Calculated properties

A cadmium-for-copper substitution in rhombohedral LaCuO3 (doped with 25% cadmium) was studied in r²SCAN+SOC, where its D(E) averaged from about 0.4 eV below to about 0.4 eV above EF equals 0.261 states/eV per atom.
Within r²SCAN+SOC, Zn7Al (P-6m2, #187) is found to have a D(E) averaged from about 0.4 eV below to about 0.4 eV above EF of 0.215 states/eV per atom.
A silver-for-magnesium substitution in MgScCu4 (F-43m, #216) (doped with 12.5% silver) was studied in LDA, where its D(E) averaged from about 0.4 eV below to about 0.4 eV above EF equals 0.502 states/eV per atom.
Within r²SCAN+SOC, a germanium-for-silicon substitution (site 1 of 2) in Hf2NiSi3 (Fmmm, #69) (on 1 of 18 sublattice sites) is found to have a D(E) averaged from about 0.4 eV below to about 0.4 eV above EF of 0.238 states/eV per atom.
Within PBEsol, In substituting for Al in La2PtAl3 (R-3m) (1 in 12) is found to have a D(E) averaged from about 0.4 eV below to about 0.4 eV above EF of 0.595 states/eV per atom.
An antimony-for-titanium substitution in A15 Ti3Ir (on 1 of 24 sublattice sites) was studied in r²SCAN+SOC, where its D(E) averaged from about 0.4 eV below to about 0.4 eV above EF equals 1.156 states/eV per atom.
Within SOGGA, a neutral rhodium antisite on the manganese site in NbMnRh6 (P4/mmm, #123) (cell size N_atoms = 32) is found to have a D(E) averaged from about 0.4 eV below to about 0.4 eV above EF of 1.009 states/eV per atom, a spin polarization P close to the Fermi level of 14.50 %, a total spin moment per cell of 10.51 μB and a maximum local spin moment of 3.401 μB.
Neutral interstitial iron in BaFe2C2 (I4/mmm, #139) (cell size N_atoms = 25) was studied in PBEsol, where its D(E) averaged from about 0.4 eV below to about 0.4 eV above EF equals 0.762 states/eV per atom, its spin polarization P close to the Fermi level equals -5.20 %, its total spin moment per cell equals 0.692 μB and its maximum local spin moment equals 0.541 μB.
Within PBEsol, a neutral chromium vacancy defect in Hf2TiCrN4 (I-4m2, #119) (cell size N_atoms = 32) is found to have a D(E) averaged from about 0.4 eV below to about 0.4 eV above EF of 0.371 states/eV per atom, a spin polarization P close to the Fermi level of 10.15 % and a maximum local spin moment of 2.343 μB.
Within r²SCAN, a gold-for-zinc substitution (4-fold site) in Ba2AgZn3Sb4 (C222, #21) (on 1 of 9 sublattice sites) (remark: doubtful: the cells may differ in a second way, such as a distortion that only some of them made, so their differences needn't come from the stated change) is found to have a D(E) averaged from about 0.4 eV below to about 0.4 eV above EF of 0.208 states/eV per atom.
Mn2Ni2PdCu (I4/mmm) was studied in r²SCAN, where its D(E) averaged from about 0.4 eV below to about 0.4 eV above EF equals 0.399 states/eV per atom, its spin polarization P close to the Fermi level equals -27.46 %, its maximum local spin moment equals 3.875 μB and its mixing enthalpy with respect to P4/mmm Mn2Pd3Cu and P4/mmm Mn2Ni3Cu equals 36.01 meV/atom.
Within r²SCAN+rVV10, a neutral magnesium vacancy defect in MgTiPd (P4/nmm, #129) (cell size N_atoms = 54) is found to have a D(E) averaged from about 0.4 eV below to about 0.4 eV above EF of 0.524 states/eV per atom.
YPd4Ga8 (I4/mmm) was studied in MN12-SX, where its D(E) averaged from about 0.4 eV below to about 0.4 eV above EF equals 0.276 states/eV per atom.
Within r²SCAN, ThCr2Si2-type LaCo2Si2 (I4/mmm, #139) is found to have a D(E) averaged from about 0.4 eV below to about 0.4 eV above EF of 0.699 states/eV per atom.
Within LDA, Sc5CCl8 (C2/m, #12) is found to have a D(E) averaged from about 0.4 eV below to about 0.4 eV above EF of 0.374 states/eV per atom.
SrLaO4 (C2/m, #12) was studied in LDA, where its D(E) averaged from about 0.4 eV below to about 0.4 eV above EF equals 0.863 states/eV per atom.
Within PBEsol, Fe2Co5Ge (Pbam, #55) (remark: doubtful: it relaxed to a cell whose proportions differ from the given one's by over 8%) is found to have a D(E) averaged from about 0.4 eV below to about 0.4 eV above EF of 0.993 states/eV per atom, a spin polarization P close to the Fermi level of -13.14 % and a maximum local spin moment of 2.563 μB.
CuPdCo8Ni (Cm, #8) was studied in HSE03, where its D(E) averaged from about 0.4 eV below to about 0.4 eV above EF equals 0.356 states/eV per atom, its spin polarization P close to the Fermi level equals -38.29 % and its maximum local spin moment equals 2.182 μB.
Within LDA, a vanadium-for-tungsten substitution (site 2 of 2) in W2Ru3Co3 (P-6m2, #187) (on 1 of 6 sublattice sites) is found to have a D(E) averaged from about 0.4 eV below to about 0.4 eV above EF of 1.056 states/eV per atom.
Within PBEsol, a cadmium-for-gallium substitution in Sc2RhGa3 (P6_3/mmc, #194) (on 1 of 18 sublattice sites) (remark: doubtful: the average over energy may be far from the value at the Fermi level itself, and can even change the other way) is found to have a D(E) averaged from about 0.4 eV below to about 0.4 eV above EF of 0.606 states/eV per atom.
A cadmium-for-indium substitution (site 2 of 3) in In5Se6 (C2/m, #12) (on 1 of 15 sublattice sites) was studied in r²SCAN, where its D(E) averaged from about 0.4 eV below to about 0.4 eV above EF equals 0.224 states/eV per atom.
A silicon-for-gallium substitution in CrPt9Ga2 (P4/mmm, #123) (on 1 of 8 sublattice sites) was studied in r²SCAN+rVV10, where its D(E) averaged from about 0.4 eV below to about 0.4 eV above EF equals 0.724 states/eV per atom, its spin polarization P close to the Fermi level equals 26.40 %, its total spin moment per cell equals 11.66 μB and its maximum local spin moment equals 3.205 μB.
Within optB88-vdW+U, 2H-tantalum diselenide (P6_3/mmc, #194) is found to have a D(E) averaged from about 0.4 eV below to about 0.4 eV above EF of 0.686 states/eV per atom.
Within WC, a molybdenum-for-tungsten substitution in WAlO4 (Cmmm, #65) (on 1 of 4 sublattice sites) (remark: doubtful: the cell's symmetry or starting geometry may have kept it from a lower structure) is found to have a D(E) averaged from about 0.4 eV below to about 0.4 eV above EF of 0.215 states/eV per atom.
Within HSE06, a gallium-for-silicon substitution (site 1 of 2) in Hf2MoPtSi2 (Pmc2_1, #26) (on 1 of 8 sublattice sites) is found to have a D(E) averaged from about 0.4 eV below to about 0.4 eV above EF of 0.448 states/eV per atom.
Within HSE06, Al substituting for Zn in MgAgZn2 (I4/mmm) (1 in 16) is found to have a D(E) averaged from about 0.4 eV below to about 0.4 eV above EF of 0.248 states/eV per atom.
Within HSE06, a neutral Al interstitial in Zr3AlS (Cmcm) (30-atom cell) is found to have a D(E) averaged from about 0.4 eV below to about 0.4 eV above EF of 0.439 states/eV per atom.
Within PBEsol+SOC, an aluminum-for-iron substitution (site 3 of 3) in Fe3Co5Pd2 (P3m1, #156) (doped with 16.7% aluminum) is found to have a D(E) averaged from about 0.4 eV below to about 0.4 eV above EF of 1.190 states/eV per atom, a total spin moment per cell of 30.33 μB, a maximum local spin moment of 2.714 μB and a maximum absolute local orbital moment of 0.100 μB.
Within BEEF-vdW, YOs3B2 (P6/mmm) is found to have a D(E) averaged from about 0.4 eV below to about 0.4 eV above EF of 0.609 states/eV per atom.
Within PBEsol, a neutral lanthanum vacancy defect (20-fold site) in Mg2La3Al7 (R-3m, #166) (cell size N_atoms = 48) is found to have a D(E) averaged from about 0.4 eV below to about 0.4 eV above EF of 0.422 states/eV per atom.
A mercury-for-aluminum substitution in WMo2Al (Fm-3m, #225) (doped with 25% mercury) was studied in r²SCAN, where its D(E) averaged from about 0.4 eV below to about 0.4 eV above EF equals 0.741 states/eV per atom.
A neutral yttrium vacancy defect (site 1 of 2) in Y8Si5As (I-4, #82) (cell size N_atoms = 28) was studied in r²SCAN+rVV10, where its D(E) averaged from about 0.4 eV below to about 0.4 eV above EF equals 0.327 states/eV per atom.